Calculated properties

| formula | symmetry | case | method | calculated band gap [eV] | expt. |
|---|---|---|---|---|---|
| B3P2Sb | P3m1 | - | HSEsol | 0.50 | - |
| BiAlScLiO6 | R3 | uniaxial strain ∥ [1-100]: +3% | PBEsol | 1.19 | - |
| ZrSnSe2Te2 | P2/m | - | revTPSS | 0.00 | - |
| SrCaPt3Zn | R3m | at 5 GPa | AM05 | 0.00 | - |
| Ca4Ir2Pt2C3N | Fmmm | on the lattice of Sr4Ir2Pt2C3N | SG4 | 0.00 | - |
| MgY2SnO6 | R-3 | - | HSE06 | 5.80 | - |
| Ni4Pt2PdCoGe2Si2 | I4mm | - | r2SCAN+rVV10 | 0.00 | - |
| YLi2O6I | R-3 | under an applied pressure of 8 GPa | vdW-DF-C09 | 2.15 | - |
| Hf2GeTiO8 | Cmm2 | - | HSE06 | 3.79 | - |
| intermetallic NbIrRhPt | Pmmm | - | HSE03 | 0.00 | - |
| MoTeS4 | P2/m | +3% biaxial strain in the (100) plane, other dimensions held | HSEsol | 0.00 | - |
| indium gallium aluminum antimonide (In4GaAl3Sb8) | P-4m2 | - | M08-HX | 3.16 | - |
| iron disilicide (FeSi2) | P42/mnm | keeping the FeGe2 lattice | evGW0@r2SCAN | 1.00 | unstrained FeSi2 (β, Cmce): band gap = 0.85 eV (direct) |
| GeSi5N8 | F-43m | - | evGW0@r2SCAN | 5.15 | - |
| GaSi3C3N | Pm | - | LDA | 2.64 | - |
| tantalum vanadium silicide (Ta2VSi2) | P4/mbm | - | HSE06 | 0.00 | - |
| intermetallic AlNi | Cmmm | - | LDA | 0.00 | AlNi (CsCl structure, Pm-3m): band gap = 0 eV (metallic, no gap) |
| cesium potassium rubidium fluoride (CsK2Rb2F5) | C2/m | - | HSE06 | 7.66 | - |
| silver diphosphide (AgP2) | P21/c | +2% (100) biaxial strain | PBEsol | 0.71 | - |
| AlGaIn2Sb3As | P1 | - | HSE06 | 0.78 | - |
| Al4GeHfO10 | Amm2 | - | PBE0+SOC | 6.61 | - |
| Cd4S3Se | Amm2 | - | r2SCAN | 1.30 | - |
| intermetallic AuPt3 | Pmmm | keeping the RhPt3 lattice | HSE06 | 0.00 | - |
| TiSi3C4 | P3m1 | - | HSE06 | 1.72 | - |